Formula, Symmetry, System, Functional, Remark, Maximum zone-center phonon frequency (no LO-TO splitting) [cm^-1], observed
Nb2WO8, Cm, -, r²SCAN, without LO-TO splitting, 984, -
CdIn2PbO6, R-3, -, GGA-PBEsol, without LO-TO splitting, 570, -
cobalt monoboride, Pnma, +3% equibiaxial strain in (010), r²SCAN, without LO-TO splitting, 775, -
B1 cadmium selenide, -, -1.2% equibiaxial strain in (110), r²SCAN, without LO-TO splitting, 109, "unstrained CdSe (wurtzite, P63mc): zone-centre TO phonon = 172 cm⁻¹ (E1 (E perpendicular to c))"